Simulation summary

* Sr2Au3Zn4Al [P-4m2, No. 115]: r²SCAN bare Drude plasma energy 5.08 eV, unscreened plasma energy (minimum over polarisation directions) 3.11 eV, lowest plasmon frequency 10.07 eV, localized surface plasmon resonance quality factor −ε1/ε2 at 633 nm 0.83, solar absorptance αs (opaque) 28 %, VLT (10 nm film) 29 %
* SrCu9Al4 [I4/mcm, No. 140]: r²SCAN bare Drude plasma energy 4.45 eV, unscreened plasma energy (minimum over polarisation directions) 4.00 eV, lowest plasmon frequency 13.47 eV, localized surface plasmon resonance quality factor −ε1/ε2 at 633 nm 0.91, solar absorptance αs (opaque) 28 %, VLT (10 nm film) 35 %
* CoNi9Ga2 [P4/mmm]: r²SCAN bare Drude plasma energy 4.24 eV, unscreened plasma energy (minimum over polarisation directions) 3.68 eV, lowest plasmon frequency 13.10 eV, localized surface plasmon resonance quality factor −ε1/ε2 at 633 nm 0.55, solar absorptance αs (opaque) 30 %, VLT (10 nm film) 19 %
* YAu2Al3 [P6/mmm, No. 191]: r²SCAN bare Drude plasma energy 5.51 eV, unscreened plasma energy (minimum over polarisation directions) 5.15 eV, lowest plasmon frequency 13.13 eV, localized surface plasmon resonance quality factor −ε1/ε2 at 633 nm 0.17, solar absorptance αs (opaque) 36 %, VLT (10 nm film) 21 %